| Crystal | Symmetry | System | Method | Remark | Result |
|---|---|---|---|---|---|
| monoclinic hafnium dioxide | - | O vacancy adjacent to O-site N, on O bonded to 4 Hf at 2.20 Å on average and O bonded to 3 Hf at 2.08 Å on average, magnetization 0 μB per cell at charge +1 and 1 μB per cell at charge 0 | DFT-HSE06 | the host also self-traps holes; such values missed their lab check | emission bandwidth at 0 K for hole capture by a center of charge 0 0.51 eV |
| diamond cubic silicon | Fd-3m | Li interstitial adjacent to an Au substitutional, spin-polarized, total moment 3 μB at charge state +1 and 2 μB at charge state 0 | DD-r2SCAN | the spin is unsure; such values missed their lab check | emission FWHM at 0 K for electron capture in charge state +1 0.11 eV; emission bandwidth at 0 K for hole capture by a center of charge 0 0.11 eV |
| 4H-silicon carbide | - | H interstitial adjacent to a Si-on-C antisite, k-type C site, M = 0 μB (q = +1), M = 1 μB (q = 0), metastable structure at q = 0 | DFT-HSE06 | one charge is never the lowest (negative U); such values missed their lab check | emission bandwidth at 0 K for hole capture by a center of charge 0 0.58 eV |
| alpha-Al2O3 | R-3c | Tc on Al's site, net spin 1 μB at charge +3 and 2 μB at charge +2 | DFT-HSE06 | such values missed their lab check | emission FWHM at 0 K for electron capture in charge state +3 0.70 eV |